compound & space group & system & method & remark & result \\
\hline
O vacancy with added 2 F near the interface of amorphous Al2O3 on β-Ga2O3(-201) & - & 1.1 Å from interface 1 on the amorphous Al$_{2}$O$_{3}$ side & r2SCAN meta-GGA & one site in one model; not checked against measurements & binding energy (positive if bound) relative to 2 free F atoms (charge 0 before and after) 11.71 eV; binding energy (positive if bound) relative to 2 free F atoms (Fermi level at the CBM of β-Ga2O3) 11.71 eV \\
bare (100)-oriented germanium surface with asymmetric dimers in a primitive (2×2) pattern & - & Si atom (in SiH3; bonded to 3 H, and to Ge of the surface; one of 2 alike) of reacted Si2H6 (split into 2 × SiH3 (on Ge)), at a coverage of 0.78/nm² & HSE06 ΔSCF on r²SCAN+rVV10 geometries & not checked against measurements; other products may be lower & core-level Si 2p3/2 binding-energy shift (relative to Si bonded to 3 H and Si in gaseous Si2H6) -1.88 eV \\
Ni_1 on Cu(100) & - & - & r²SCAN+rVV10 & this method missed its lab check on metal adatoms & adsorption energy from the free atom (negative if bound) -3.425 eV \\
freestanding (001)-oriented monoclinic HfO$_{2}$ (P21/c) thin film with a thickness of 12 cation layers & - & adsorbate-free & PBEsol on r²SCAN+rVV10 geometries & not checked against measurements & surface energy (mean of both faces) 1.70 J/m2; energy relative to the bulk monoclinic (P21/c) phase 233.4 meV per cation; magnitude of the difference between its faces' vacuum levels 0.00 eV \\
monoclinic YAl$_{3}$N$_{4}$ & Cm, no. 8 & Ta$_{\mathrm{Y}}$ defect, alloy with an ordered atomic arrangement & HSE06 hybrid DFT & - & zero phonon line (hole capture at charge +1) 2.90 eV; relaxation energy (hole capture at charge +1) 0.90 eV; mean phonon energy (hole capture at charge +1) 70 meV; lower bound on the Huang Rhys factor (hole capture at charge +1) 12.9; classical barrier to nonradiative capture (hole capture at charge +1) 1.11 eV; emission peak if radiative (hole capture at charge +1) 2.00 eV \\
AlN & - & B$_{\mathrm{Al}}$–N$_{\mathrm{i}}$ pair, most stable configuration of each charge state & HSE06 hybrid DFT & the spin is unsure; not checked against measurements & change in formation energy at a hydrostatic volume change of -1.5% (charge +1, Fermi level at the valence band top) 23 meV; change in formation energy at a hydrostatic volume change of +1.5% (charge +1, Fermi level at the valence band top) -23 meV; change in formation energy at -2% biaxial strain in the (001) plane (charge +1, Fermi level at the valence band top) -11 meV; change in formation energy at +2% biaxial strain in the (001) plane (charge +1, Fermi level at the valence band top) 18 meV; change in formation energy at -1% strain under uniaxial stress along [100] in the most favourable orientation (charge +1, Fermi level at the valence band top) -97 meV; change in formation energy at +1% strain under uniaxial stress along [100] in the most favourable orientation (charge +1, Fermi level at the valence band top) -39 meV \\
first transition state for Mo–O bond cleavage in MoO$_{2}$(OH)-OMoO$_{2}$OH (MoO$_{3}$ cluster model) by HBr in water & - & 3 further explicit waters, etchant at 1 mol/L, its parts already together, a path on which the metal first binds the new group; at this point: Mo-Br forms & ωB97M-V/SMD//B3LYP-D4 & - & Mo-O Wiberg bond order (bond to the leaving group) 0.73; intrinsic atomic orbital charge on the central Mo 1.89 e; intrinsic atomic orbital charge on the leaving O -0.79 e; Mo-Br Wiberg bond order (forming bond) 0.15 \\
Si–C bond cleavage in the SiC or SiCO cluster model Si(CH$_{2}$SiH$_{3}$)$_{2}$F-CH$_{2}$SiH$_{3}$ by F⁻ in aqueous solution & - & associative pathway, 3 additional explicit waters, etchant concentration 1 mol/L & LC-ωPBE-D3(BJ)/SMD//B3LYP-D4 & this method missed its lab check & Gibbs energy of the reactant complex relative to the separated reactants (25 °C) 34.9 kJ/mol; Gibbs energy of the first transition state relative to the separated reactants (Si-F forms, 25 °C) 46.1 kJ/mol; Gibbs energy of the intermediate relative to the separated reactants (adduct, 25 °C) 46.5 kJ/mol; Gibbs energy of the second transition state relative to the separated reactants (Si-C breaks and 2 H transfers, 25 °C) 178.8 kJ/mol; Gibbs energy of the product complex relative to the separated reactants (25 °C) -37.5 kJ/mol \\
β-Si3N4(0001) with 6.0 NH2 and 6.0 NH per nm² & - & band of the antisymmetric Si-N stretch of NH bonded to two Si (mixed with the bend of NH bonded to two Si; one mode per cell) at the reacting site after the step N-H* + MoCl5 → N-MoCl4* + HCl, 1.5 nm² cell & r²SCAN+rVV10 & the product may have lower forms & mean length of the stretching bonds 1.709 Å; Cartesian force constant between the bond's two atoms (along the bond) 20.6 eV/Å² \\
bare C54-TiSi2(001) & - & MoCl5 adsorbed, 1.57 nm² cell & optB88-vdW//r²SCAN+rVV10 & not checked against measurements; the slab has a lower form & molecular adsorption energy (negative if bound) -7.00 eV \\
isolated Cu⁰–Rb⁰ atom pair & - & state: lowest found, energy reference: free atoms & scalar-relativistic ωB97M-V & not checked against measurements & interaction energy (2 Å apart) 0.760 eV; interaction energy (2.2 Å apart) -0.379 eV; interaction energy (2.4 Å apart) -1.028 eV \\
CHCHCCH* + O* → CHCCHC* + OH* on Ru(10-15) & - & - & rev-vdW-DF2 & not checked against measurements & reaction energy (each species adsorbed separately) 0.20 eV \\
amorphous indium gallium oxide with an atomic In:Ga ratio of 2:1 & - & O atom (bonded to 2 In and 2 Ga at 1.91 to 2.19 Å), non-defective cell, melt-quench realization 1 & LAK on r²SCAN geometries & such values missed their lab check; a learned potential made the glass & quadrupole coupling C_Q of ¹⁷O 3.19 MHz \\
slab model of the tetragonal ZrO$_{2}$ (110) surface (P42/nmc, free-standing, 6 cation layers) & - & orientation referred to a 3.6 Å × 3.6 Å × 5.2 Å cell, 2×1 periodic cell, uncovered faces, symmetry kept fixed & r²SCAN+rVV10 & not checked against measurements; keeps its phase only while its symmetry is held; the k-mesh can miss a band edge & electron affinity (from the bulk band edge, mean of both faces) 3.91 eV \\
amorphous indium zinc oxide (In:Zn = 1:3 in atomic ratio) with interstitial oxygen & - & where, in charge state 0, a peroxide bond joins an O lying 1.95 Å from Zn and 2.21 Å from In to an O lying 1.95 and 2.06 Å from two Zn atoms & DD-PBE0 & a learned potential made the glass; not checked against measurements, and a related check on crystals missed; a single hole may be bound too weakly; one site in one model; includes a lasting rearrangement of the glass & transition level below conduction band (0/-1) -0.18 eV; transition level below conduction band (-1/-2) 1.45 eV; transition level above valence band (0/-1) 2.96 eV; transition level above valence band (-1/-2) 1.32 eV \\
CH$_{3}$C(C)OH* dissociation to CH$_{3}$C(C)O* + H* at the (111) surface of iridium & - & - & harmonic transition-state theory on RPBE//rev-vdW-DF2 & - & log10 of the forward rate constant in s⁻¹ (200 °C) 10.9; log10 of the forward rate constant in s⁻¹ (300 °C) 11.4; log10 of the forward rate constant in s⁻¹ (400 °C) 11.7; log10 of the backward rate constant in s⁻¹ (300 °C, per site at unit coverages) 10.0 \\
monoclinic ordered Ga$_{0.125}$Al$_{0.875}$N & Cm, no. 8 & Mg$_{\mathrm{i}}$ defect, alloy with an ordered atomic arrangement & DD-RSH-CAM & a lower state may be missing; the carriers may be the host's own; this method missed its lab check & transition level above valence band (+2/0) 5.01 eV; transition level below conduction band (+2/0) 0.98 eV \\
(2×1)-reconstructed Si(100) carrying one F on every dimer atom & - & etch step (*Si)SiF3 → *SiF + SiF2(g) (SiF2 leaving; once the site has reacted with 2 F2), in-plane supercell area: 1.18 nm2 & ωB97M-V//r²SCAN+rVV10 & r2SCAN+rVV10 missed its lab check on barriers & activation barrier 2.11 eV; reverse barrier (from the adsorbed products) 0.22 eV; overall barrier (largest rise from any state to a later one, desorption included) 2.20 eV \\
bare TiN(100) slab & - & MoCl5 adsorbed on a full inhibitor layer of CF3COOH (bound by CF3COOH → C2O2F3* + ½ H2; 5.6 per nm²), less one molecule per cell,, 1.78 nm² supercell, gas pressure 10 Pa & transition-state theory on r²SCAN+rVV10 & not checked against measurements; with estimated vibrations & log10 of the equilibrium fractional coverage by the intact molecule, ignoring reactions (400 °C) -10.0 \\
a shorted capacitor of monoclinic (P21/c) ZrO2 (001) between W(110) electrodes & - & 8 cation planes thick, clamped to the polar phase's lattice, twofold axis a along the polar phase's long axis, bcc W strained to fit the film, abrupt single-domain model & TASK on r²SCAN+rVV10 geometries & not checked against measurements & out-of-plane electric field in the film (magnitude) 0.0 MV/cm \\
cubic Mo & Im-3m, no. 229 & In$_{\mathrm{Mo}}$ defect & r2SCAN meta-GGA & - & relaxation volume (216-site supercell) 4.0 Å³; distance from the defect atom to the nearest Mo atom 2.81 Å; Bader charge of the In defect atom -0.07 e \\
one Sb atom on free-standing graphene with a four-atom hole (one C and its three neighbours) whose 6 rim atoms each carry one H & - & - & r²SCAN+rVV10 & this method missed its lab check & binding energy (at its deepest site, against the free atom, positive if bound) 0.76 eV; energy relative to the free atom (at the transition state for passing through) 0.54 eV; energy relative to bulk Sb (at its deepest site) 2.03 eV; energy relative to bulk Sb (at the transition state for passing through) 3.33 eV; energy relative to an adatom on the pristine sheet (at its deepest site) -0.59 eV; energy relative to an adatom on the pristine sheet (at the transition state for passing through) 0.71 eV \\
oxygen vacancy containing a single hydrogen atom, amorphous InGaZnO$_{4}$, 3 K/ps cooling & - & H bound to a pair of Ga atoms at distances of 1.68 and 1.98 Å, q = 0, no O closer to H than the one at 2.64 Å & r2SCAN meta-GGA & a learned potential made the glass & Bader charge of H -0.48 e \\
amorphous gallium zinc oxide with an atomic Ga:Zn ratio of 1:2 & - & O atom (bonded to 4 Zn; 3.19 Å from the defect) at interstitial H (charge +1; as a hydroxyl; nearest metals Zn at 2.5 Å, Zn at 2.7 Å, Zn at 2.8 Å, Ga at 2.8 Å and Ga at 3.1 Å) & HSE06 on r²SCAN geometries & such values missed their lab check; a learned potential made the glass; includes a lasting rearrangement of the glass & quadrupole coupling C_Q of ¹⁷O 2.82 MHz \\